Simulation summary

Crystal & Symmetry & System & Theory & Remark & Result \\
\hline
monoclinic TaTe$_2$ & C2/m & - & PBE+D3(BJ) & - & shortest distance from Ta to its first shell of neighbours 2.671 Å; longest distance from Ta to its first shell of neighbours 2.892 Å \\
TaNbN2 & C2 & - & DFT-PBE & - & shortest distance from Ta to its first shell of neighbours 2.045 Å; longest distance from Ta to its first shell of neighbours 2.174 Å \\
TiTaSi$_4$ & P2$_1$/m & - & DFT (LDA) & - & shortest distance from Ta to its first shell of neighbours 2.600 Å; longest distance from Ta to its first shell of neighbours 2.810 Å \\
HfTa2Mo3C6 & Pm & - & DFT-PBEsol & - & shortest distance from Ta to its first shell of neighbours 2.162 Å; longest distance from Ta to its first shell of neighbours 2.240 Å \\
ordered Ta$_{0.5}$Nb$_{0.5}$Co$_2$ & P-6m2 & +2.4% biaxial strain in the (0001) plane & DFT-PBEsol & doubtful & shortest distance from Ta to its first shell of neighbours 2.707 Å \\
Hf$_2$TaS$_5$Se & Cm & - & PBE+D3(BJ) & - & shortest distance from Ta to its first shell of neighbours 2.461 Å; longest distance from Ta to its first shell of neighbours 2.590 Å \\
Ta$_3$W$_2$C$_5$ & C2/m & - & DFT-PBEsol & - & shortest distance from Ta to its first shell of neighbours 2.186 Å; longest distance from Ta to its first shell of neighbours 2.228 Å \\
gamma-TaNO & - & - & DFT-PBEsol & - & shortest distance from Ta to its first shell of neighbours 1.912 Å; longest distance from Ta to its first shell of neighbours 2.318 Å \\
Ta$_4$Co$_6$RhCu & Cm & - & DFT-PBEsol & - & shortest distance from Ta to its first shell of neighbours 2.666 Å; longest distance from Ta to its first shell of neighbours 2.958 Å \\
LaAlTa$_2$O$_8$ & C2 & - & DFT-PBE & - & shortest distance from Ta to its first shell of neighbours 1.925 Å; longest distance from Ta to its first shell of neighbours 2.070 Å \\
AlTaO$_4$ & C2/m & - & DFT-PBE & - & shortest distance from Ta to its first shell of neighbours 1.822 Å; longest distance from Ta to its first shell of neighbours 2.293 Å \\
TiTaGeSi$_3$ & C2 & - & DFT-PBEsol & - & shortest distance from Ta to its first shell of neighbours 2.590 Å; longest distance from Ta to its first shell of neighbours 2.837 Å \\